| Compound | Space group | System | Theory | Remark | Result |
|---|---|---|---|---|---|
| Mn2N | P63/mmc | +3.6% biaxial strain in the (0001) plane | MACE-MPA-0 (machine-learned potential) | - | energy relative to the unstrained cell 24.64 meV/atom; mean in-plane stress, positive in tension 11.47 GPa |
| Al1 As2 B1 | P-4m2 | +1% biaxial strain in the (001) plane, other dimensions held | TM | - | energy relative to the unstrained cell 2.387 meV/atom; mean in-plane stress, positive in tension 2.116 GPa |
| gallium(II) sulfide (GaS) | R-3m | +2.25% shear strain between [1-100] and [0001] | LDA | - | energy relative to the unstrained cell 0.357 meV/atom; shear stress 0.235 GPa |
| Al1 Ga1 N1 P1 | R3m | +1% biaxial strain in the (0001) plane | MACE-MPA-0 (machine-learned potential) | - | energy relative to the unstrained cell 1.732 meV/atom; mean in-plane stress, positive in tension 1.728 GPa |
| In1 Pd3 | Pm-3m | -0.75% biaxial strain in the (111) plane | MACE-MPA-0 (machine-learned potential) | - | energy relative to the unstrained cell 1.297 meV/atom; mean in-plane stress, positive in tension -1.676 GPa |
| strontium telluride (SrTe) | P6_3/mmc | +2.4% uniaxial strain along [11-20] | PBEsol | - | energy relative to the unstrained cell 2.601 meV/atom; uniaxial stress, positive in tension 0.957 GPa |
| Ca2 In2 S5 | P-3m1 | +0.8% biaxial strain in the (0001) plane | LDA | - | energy relative to the unstrained cell 0.895 meV/atom; mean in-plane stress, positive in tension 0.735 GPa |
| Al1 F6 Y1 | Fm-3m | +3% biaxial strain in the (001) plane, other dimensions held | mBEEF | - | energy relative to the unstrained cell 21.14 meV/atom; mean in-plane stress, positive in tension 6.966 GPa |
| Ba3 O2 P2 Se6 | P-3m1 | -1.5% biaxial strain in the (0001) plane | r2SCAN | - | energy relative to the unstrained cell 2.075 meV/atom; mean in-plane stress, positive in tension -0.816 GPa |
| Sb4Se4BrCl3 | P3m1 | -3.6% uniaxial strain along [1-100] | MACE-MPA-0+D3(BJ) (machine-learned potential) | - | energy relative to the unstrained cell 3.148 meV/atom; uniaxial stress, positive in tension -0.821 GPa |
| Bi1 Hf2 Na1 O6 | R3 | +3% uniaxial strain along [11-20] | MACE-MPA-0 (machine-learned potential) | - | energy relative to the unstrained cell 6.869 meV/atom; uniaxial stress, positive in tension 5.279 GPa |
| Ni2Ga2Sn | P-3m1 | -1.5% biaxial strain in the (0001) plane | r²SCAN-L | doubtful | energy relative to the unstrained cell 5.921 meV/atom |
| Al1 Ir1 Mn1 Ta1 | F-43m | +1.5% uniaxial strain along [111] | LAK | - | energy relative to the unstrained cell 3.554 meV/atom; uniaxial stress, positive in tension 5.308 GPa |
| ordered Mg0.25Cd0.25Zn0.5Te0.25Se0.75 | Cm | +0.75% shear strain between [010] and [001] | PET-MAD-S 1.6+D3(BJ) (machine-learned potential) | - | energy relative to the unstrained cell 0.084 meV/atom; shear stress 0.157 GPa |
| Ga2 Ru1 | Fddd | +2.25% biaxial strain in the (001) plane | PBEsol | - | energy relative to the unstrained cell 11.58 meV/atom; mean in-plane stress, positive in tension 6.082 GPa |
| Cd3 Hg3 Se2 Te4 | Cm | +2.4% uniaxial strain along [010], other dimensions held | Stillinger-Weber (force field) | - | energy relative to the unstrained cell 4.050 meV/atom; uniaxial stress, positive in tension 1.675 GPa |